Relaxed structures from a DFT study of interstitial H near the interface of amorphous SiO2 on β-Ga2O3(010)

They can include metastable forms and reference structures, such as a clean host or a free molecule. Learned potentials proposed many of the starting structures, and made any amorphous part.

A periodic cell (Ga128HO352Si80, charge +1), relaxed in HSE06:
561
Lattice="9.5114 11.2917 0 -14.9839 11.2917 0 0 0 24.9266" pbc="T T T"
O 1.178 3.124 0.003
O -1.516 14.379 0.134
O -2.263 2.777 0.367
O -3.488 5.13 0.377
O -5.035 14.014 0.431
O -6.207 16.415 0.364
Ga 0.271 4.561 0.524
O -4.603 10.499 0.51
O 7.624 10.502 0.508
Ga -8.241 16.366 0.544
Ga -5.207 18.031 0.499
Ga -5.545 5.122 0.558
Ga -2.507 15.829 0.578
Ga -2.602 6.779 0.698
Ga -10.879 12.221 0.67
Ga 1.367 12.16 0.687
O -7.636 7.028 0.791
O 4.606 7.042 0.769
O -3.908 8.079 0.844
O -8.257 9.609 0.811
O 4.021 9.635 0.804
O 3.391 12.646 0.818
O -8.871 12.659 0.819
O 2.541 15.427 0.781
O -9.73 15.463 0.782
O -6.571 19.37 0.785
O 1.112 6.122 0.859
O 0.368 8.748 0.947
O -1.608 17.389 0.9
Ga -6.689 10.405 0.999
Ga 5.607 10.393 1.005
Ga -14.404 11.236 1.004
O -0.536 11.938 1.037
O -12.781 12.001 0.998
O -2.213 20.083 0.993
Ga -2.199 11.252 1.062
Ga 2.878 6.452 1.196
Ga 0.145 17.717 1.222
O -0.718 4.18 2.088
O -4.241 18.117 2.068
O -1.535 6.831 2.164
Ga -9.355 9.562 2.229
Ga 2.949 9.581 2.234
O -2.269 9.809 2.221
O -3.457 15.434 2.171
Ga -2.327 18.744 2.226
O -4.971 21.108 2.191
O -0.003 1.204 2.293
O -5.32 5.924 2.283
Ga 0.403 7.484 2.255
O -2.746 12.507 2.34
Ga -10.542 15.146 2.304
Ga 1.718 15.121 2.305
O -8.057 17.199 2.275
Ga -2.495 3.447 2.378
Ga -6.589 7.243 2.413
Ga 5.67 7.226 2.384
O -5.926 8.972 2.374
O 6.347 8.951 2.356
O -10.463 10.98 2.36
O 1.788 10.957 2.353
Ga 4.37 12.848 2.396
Ga -7.899 12.861 2.406
O -11.211 13.437 2.361
O 1.042 13.416 2.367
O -7.149 14.544 2.372
O 5.115 14.538 2.351
Ga -5.235 14.725 2.394
O 3.146 5.173 2.483
O -9.809 7.728 2.505
O 2.412 7.761 2.462
O -6.638 11.512 2.507
O 5.636 11.507 2.513
Ga -13.092 13.052 2.489
Ga -0.847 13.073 2.476
O 0.446 16.447 2.506
Ga -6.707 20.385 2.493
Ga -4.012 9.133 2.553
Ga 0.272 4.336 3.701
O -3.007 4.845 3.735
Ga -1.101 9.959 3.736
Ga -2.459 15.612 3.741
O -5.742 16.135 3.736
Ga -5.103 17.876 3.717
Ga -3.821 21.236 3.715
Ga -1.01 0.91 3.773
O -2.198 2.304 3.803
O 1.51 2.995 3.824
Ga -5.01 4.581 3.772
O 0.858 6.091 3.807
Ga -2.398 6.596 3.801
O 0.03 8.537 3.814
O -8.303 9.663 3.841
O 3.97 9.661 3.842
Ga -3.762 12.22 3.813
O -4.975 13.581 3.835
O -1.202 14.283 3.844
Ga -7.75 15.886 3.762
O -1.864 17.363 3.835
O -2.701 19.808 3.791
O -7.516 6.955 3.936
O 4.72 6.959 3.907
O -3.672 7.916 3.897
O -4.446 10.48 3.896
O 7.828 10.46 3.863
O -12.713 11.705 3.889
O -0.464 11.707 3.897
Ga -10.674 11.989 3.894
Ga 1.57 11.988 3.883
O -8.867 12.632 3.929
O 3.388 12.62 3.912
O -9.581 15.313 3.882
O 2.682 15.295 3.884
O -6.371 19.2 3.86
Ga 2.871 6.35 4
Ga -6.493 10.249 3.957
Ga 5.792 10.235 3.95
Ga 0.139 17.637 4.012
O -0.049 1.111 5.332
Ga -2.52 3.461 5.348
O -0.694 4.086 5.251
O -5.232 5.719 5.343
O -2.065 9.73 5.322
Ga -13.203 13.018 5.349
O -7.233 14.51 5.343
O 5.027 14.5 5.328
O -3.43 15.354 5.282
O -7.976 17.016 5.336
O -4.191 18.033 5.305
O -4.787 21.023 5.303
O 3.148 5.13 5.44
O -1.457 6.757 5.354
Ga -6.467 7.07 5.449
Ga 5.771 7.071 5.425
Ga 0.37 7.383 5.375
O -9.896 7.641 5.411
O 2.348 7.648 5.39
O -5.911 8.862 5.387
O 6.349 8.855 5.366
Ga -3.908 9.129 5.428
Ga -9.277 9.405 5.367
Ga 2.979 9.409 5.36
O -10.51 10.762 5.403
O 1.746 10.763 5.392
O -2.782 12.402 5.357
Ga -7.858 12.768 5.45
Ga 4.395 12.756 5.435
Ga -0.949 13.018 5.353
O -11.229 13.296 5.365
O 1.031 13.292 5.373
Ga -5.266 14.759 5.359
Ga -10.59 15.059 5.416
Ga 1.665 15.056 5.42
Ga -2.366 18.658 5.359
Ga -6.625 20.41 5.391
O -6.664 11.379 5.469
O 5.602 11.377 5.457
O 0.425 16.418 5.452
O -2.265 2.218 6.797
O 1.536 2.895 6.82
Ga 0.32 4.262 6.779
O -3.019 4.74 6.806
O -5.013 13.505 6.811
O -1.19 14.184 6.831
Ga -2.413 15.546 6.801
O -5.758 16.033 6.808
Ga -5.204 17.806 6.833
O -6.402 19.195 6.837
Ga -1.046 0.864 6.853
Ga -5.019 4.501 6.863
O 0.901 6.015 6.875
Ga -2.478 6.516 6.876
O -3.678 7.902 6.864
O 0.124 8.498 6.925
O -8.303 9.562 6.924
O 3.953 9.563 6.915
Ga -1.063 9.887 6.873
Ga -6.454 10.133 6.929
Ga 5.805 10.133 6.917
O -4.42 10.412 6.894
O 7.835 10.407 6.872
O -12.693 11.662 6.889
O -0.441 11.66 6.895
Ga -10.72 11.911 6.934
Ga 1.533 11.914 6.923
Ga -3.786 12.162 6.873
O -8.909 12.509 6.934
O 3.349 12.508 6.923
Ga -7.761 15.797 6.856
O -1.835 17.299 6.885
O -2.616 19.779 6.908
Ga -3.793 21.174 6.858
Ga 2.919 6.274 6.98
O -7.464 6.861 6.97
O 4.779 6.864 6.951
O -9.61 15.22 6.965
O 2.646 15.217 6.97
Ga 0.182 17.568 6.985
Ga -2.497 3.333 8.314
O -0.67 3.966 8.288
Ga -13.207 12.986 8.286
Ga -0.956 12.985 8.292
O -7.242 14.377 8.316
O 5.011 14.378 8.311
Ga -5.237 14.624 8.321
O -3.406 15.246 8.305
Ga -6.648 20.378 8.348
O -0.016 0.99 8.371
O -5.144 5.683 8.382
O -1.491 6.642 8.419
Ga 0.359 7.243 8.446
O -9.904 7.586 8.423
O 2.347 7.589 8.415
O -5.927 8.821 8.408
O 6.323 8.821 8.39
Ga -3.919 9.089 8.373
O -2.06 9.632 8.402
O -6.694 11.331 8.432
O 5.56 11.333 8.421
O -2.749 12.278 8.385
O -7.885 16.974 8.374
O -4.229 17.929 8.389
Ga -2.383 18.531 8.436
O -4.793 20.927 8.387
O 3.149 5.077 8.461
Ga -6.422 7.005 8.511
Ga 5.824 7.007 8.492
Ga -9.304 9.35 8.465
Ga 2.949 9.354 8.458
O -10.523 10.732 8.488
O 1.734 10.738 8.48
Ga -7.94 12.669 8.486
Ga 4.312 12.669 8.478
O -11.232 13.279 8.464
O 1.02 13.282 8.464
O 0.412 16.369 8.467
Ga -10.539 15.067 8.601
Ga 1.71 15.071 8.603
O -2.923 4.563 9.742
O -5.658 15.854 9.743
O -2.14 2.098 9.817
O 1.428 2.753 9.806
Ga 0.279 4.174 9.829
O -3.733 7.796 9.778
O -4.881 13.384 9.825
O -1.303 14.042 9.816
Ga -2.458 15.46 9.844
O -6.467 19.091 9.756
Ga -0.974 0.736 9.929
Ga -4.876 4.358 9.871
O 0.898 5.889 9.913
Ga -2.538 6.383 9.91
Ga -6.461 10.137 9.875
Ga 5.79 10.138 9.862
O -4.439 10.359 9.869
O 7.812 10.36 9.851
Ga -3.711 12.027 9.941
Ga -7.608 15.649 9.867
O -1.845 17.177 9.923
Ga -5.272 17.677 9.885
Ga -3.818 20.988 9.949
Ga 2.893 6.281 9.974
O -7.463 6.872 9.997
O 4.788 6.872 9.983
O -0.058 8.223 10.037
O -8.315 9.596 9.988
O 3.934 9.599 9.982
Ga -1.081 9.697 9.962
O -12.715 11.469 9.973
O -0.46 11.466 9.977
Ga -10.791 11.973 9.976
Ga 1.46 11.987 9.963
O -8.971 12.489 10.008
O 3.282 12.493 10.002
Ga 0.152 17.571 9.979
O -2.803 19.508 10.025
O -9.453 15.401 10.057
O 2.793 15.401 10.06
O -7.114 14.37 11.21
O 5.134 14.372 11.209
Ga -2.512 3.18 11.295
O 3.499 5.044 11.332
O -9.872 7.538 11.326
O 2.383 7.542 11.322
Ga -4.122 8.734 11.326
Ga -13.225 12.917 11.258
Ga -0.972 12.91 11.265
Ga -5.249 14.464 11.304
O 0.759 16.333 11.338
Ga -9.665 17.025 11.346
Ga -6.855 20.028 11.304
O -0.643 3.812 11.415
Ga -6.938 5.733 11.362
O -5.008 5.702 11.384
O -2.353 9.573 11.4
O -11.388 13.153 11.404
O 0.866 13.151 11.405
O -3.382 15.094 11.427
O -7.732 16.995 11.373
O -5.089 20.867 11.386
O -5.933 9.161 11.514
O 6.318 9.165 11.498
O -6.834 11.403 11.495
O 5.415 11.407 11.484
O 0.06 0.807 11.59
Ga -9.188 9.191 11.593
Ga 3.063 9.196 11.592
O -2.675 12.097 11.596
Ga -7.998 12.84 11.556
Ga 4.249 12.842 11.555
O -2.398 6.145 11.708
Ga 0.591 7.153 11.658
O -5.123 17.457 11.686
Ga -2.154 18.433 11.654
O -10.642 10.354 11.833
O 1.611 10.35 11.856
Ga -11.536 14.792 12.187
Ga 0.712 14.787 12.19
O 1.641 3.144 12.538
Si -3.837 6.219 12.482
Si -2.259 10.756 12.505
O -1.094 14.429 12.545
Si -6.559 17.52 12.466
Si -4.993 22.047 12.496
Si -6.69 10.166 12.586
Si 5.564 10.17 12.573
O -0.062 8.475 12.737
O -2.799 19.767 12.724
Si 0.299 4.117 12.766
O 0.605 5.662 12.752
O -4.118 7.746 12.845
Si -2.437 15.4 12.778
O -2.134 16.946 12.76
O -6.851 19.045 12.827
O -2.422 2.311 12.891
O -12.963 11.046 12.876
O -0.717 11.049 12.881
O -5.161 13.595 12.9
O -8.09 9.54 12.984
O 4.168 9.542 12.979
Si -11.717 9.922 12.997
Si 0.528 9.923 13.011
O -9.067 12.842 12.982
O 3.179 12.839 12.983
O -7.144 6.24 13.123
O 5.124 6.247 13.104
O -3.226 10.431 13.71
O -10.376 15.037 13.713
O 1.865 15.029 13.722
O -5.954 21.717 13.703
O -3.76 5.26 13.769
O -5.821 10.643 13.834
O 6.436 10.654 13.815
O -6.467 16.566 13.758
O -0.383 3.466 14.069
O -3.117 14.742 14.078
Si -9.238 13.833 14.191
Si 2.999 13.82 14.199
Si -1.714 2.559 14.298
Si -4.455 13.846 14.309
Si -10.414 16.679 14.301
Si 1.821 16.668 14.321
O -11.207 9.966 14.531
O 1.012 9.974 14.554
O 4.349 14.543 14.604
O -7.891 14.572 14.579
Si -4.468 10.87 14.672
Si 7.786 10.876 14.658
O 3.022 5.551 14.764
O 0.28 16.829 14.808
O -1.434 1.124 15.015
Si -3.954 4.244 14.996
O -4.188 12.412 15.033
Si -6.682 15.556 14.989
O -2.644 3.392 15.314
O -5.381 14.693 15.317
O -9.889 13.097 15.442
O 2.33 13.083 15.443
O -6.719 5.401 15.578
O 1.296 7.481 15.601
O -9.453 16.717 15.565
O -1.43 18.775 15.62
Si -10.998 9.099 15.875
Si 1.226 9.092 15.887
Si 2.361 6.328 16.037
O -4.564 9.927 15.962
O 7.673 9.943 15.953
Si -0.379 17.617 16.078
O -4.297 5.002 16.369
O -5.241 7.403 16.381
O -7.034 16.314 16.36
O -7.974 18.716 16.396
O -9.587 9.548 16.52
O 2.631 9.543 16.54
O 5.162 9.277 16.598
Si -8.353 17.186 16.649
Si -5.616 5.875 16.654
O -8.629 7.111 16.741
O 3.617 7.112 16.706
O -7.056 9.274 16.659
Si -5.494 8.923 16.814
Si 6.724 8.948 16.796
O 0.111 9.42 17.015
O -12.116 9.453 16.989
Si -10.332 13.284 16.967
Si 1.89 13.268 16.97
O 1.705 5.248 17.074
O -11.849 12.749 17.051
O 0.367 12.752 17.064
O -1.054 16.545 17.116
Si -8.433 8.659 17.198
Si 3.806 8.654 17.178
O -10.264 14.842 17.406
O 1.988 14.82 17.422
O 2.82 12.414 17.98
O -9.383 12.459 17.981
O -6.118 5.57 18.166
O -8.866 16.881 18.158
O 0.826 1.831 18.283
O -1.707 1.967 18.311
O -1.906 13.136 18.346
O -5.179 9.004 18.38
O 6.971 9.078 18.367
O -4.436 13.328 18.406
O -3.391 10.888 18.499
O 8.873 10.855 18.505
Si -12.631 12.659 18.456
Si -0.384 12.652 18.488
O 5.255 13.12 18.481
O -6.984 13.265 18.549
O -0.497 5.322 18.582
Si 1.116 5.444 18.589
Si -0.01 9.643 18.615
Si -12.282 9.653 18.587
Si -9.696 15.617 18.724
Si 2.588 15.582 18.734
O -3.21 16.613 18.743
Si -1.601 16.728 18.653
O -8.558 8.623 18.815
O 3.704 8.583 18.799
Si -0.471 1.123 18.896
O 1.57 6.943 18.945
Si -3.213 12.436 18.945
O -0.445 11.137 18.989
O -12.69 11.153 18.976
O -1.13 18.225 18.982
O -3.94 19.942 19.033
Si -2.969 2.547 19.118
O -2.852 4.154 19.097
O -1.133 8.619 19.125
Si -8.451 13.021 19.18
Si 3.793 12.953 19.154
Si -5.682 13.894 19.253
Si -4.343 9.906 19.384
Si 7.868 9.912 19.376
O -5.53 15.494 19.359
O -10.944 9.411 19.457
O 1.349 9.423 19.459
O -11.873 13.614 19.504
O 0.407 13.582 19.534
Si -1.723 5.173 19.617
Si -9.898 8.197 19.625
Si 2.358 8.175 19.609
O -8.889 14.528 19.608
O 3.436 14.484 19.57
O -10.881 16.089 19.707
O 1.609 4.43 19.764
O -1.064 15.708 19.798
O 1.437 16.037 19.762
O -2.495 6.554 19.861
Si -4.374 16.504 19.86
O -5.111 17.901 20.105
Si -2.141 8.072 20.227
Si 2.993 3.746 20.271
O -3.478 8.933 20.321
O 6.947 10.816 20.348
Si 0.303 15.004 20.31
Si -4.861 19.471 20.251
O -6.296 20.173 20.278
O -5.296 10.768 20.357
O -8.529 12.004 20.419
O 3.708 11.96 20.413
O -0.553 1.145 20.533
O -3.283 12.389 20.579
O 6.583 13.415 20.689
O -5.677 13.335 20.777
O -1.053 4.733 21.054
O -9.591 7.825 21.148
O 2.643 7.776 21.133
Si -4.774 12.064 21.205
Si 7.463 12.132 21.159
O -3.684 16.101 21.284
O -4.16 19.875 21.647
O -1.487 8.13 21.706
Si 3.014 11.626 21.84
Si -9.232 11.675 21.843
O -10.745 12.224 21.822
O 1.503 12.177 21.845
O -11.782 14.697 21.839
O 0.506 14.656 21.877
O -9.018 10.111 22.178
O 3.219 10.059 22.162
Si -1.116 4.167 22.527
Si 2.895 8.526 22.536
Si -9.378 8.584 22.548
O -4.866 11.765 22.743
O 7.32 11.92 22.704
Si -11.562 13.304 22.737
Si -3.854 15.484 22.747
O -0.327 2.812 22.788
Si 0.705 13.263 22.773
O -13.091 12.733 22.897
O -2.997 14.121 22.855
O -5.442 15.13 22.941
O -2.667 4.047 22.972
O -8.447 12.522 22.971
O 3.82 12.452 22.968
O -0.821 12.715 22.978
O -8.151 7.735 23.24
O 4.143 7.696 23.196
Si -1.831 8.54 23.205
Si -4.599 19.998 23.178
O -3.369 9.096 23.413
O -6.138 20.596 23.365
O -10.7 8.435 23.464
O 1.607 8.353 23.504
O -0.459 5.149 23.72
Si 0.74 2.076 23.778
H -0.884 6.09 23.78
O -0.78 9.607 23.756
O -4.635 18.557 23.846
Si -1.964 13.381 23.858
O -3.579 20.991 23.939
O -5.851 6.271 24.064
O -1.752 7.163 24.081
O -3.544 16.296 24.106
O -8.573 17.525 24.06
Si -6.943 7.427 24.229
Si 5.336 7.398 24.21
O -10.951 13.507 24.184
O 1.346 13.452 24.211
O -6.015 8.804 24.286
O 6.254 8.779 24.273
O 4.784 14.431 24.317
Si -3.249 3.756 24.427
Ga 7.467 12.244 24.44
Ga -4.778 12.252 24.45
Si -7.96 12.878 24.419
Si 4.289 12.856 24.41
O -7.47 14.451 24.394
Si -5.954 15.029 24.443
O -0.151 0.868 24.478
Si -11.532 9.44 24.476
Si 0.717 9.379 24.452
O 1.536 10.724 24.491
O -10.709 10.787 24.478
O -2.881 12.158 24.52
Si -4.449 9.091 24.587
Si -7.164 20.386 24.565
O -6.641 11.952 24.768
O 5.625 11.97 24.794
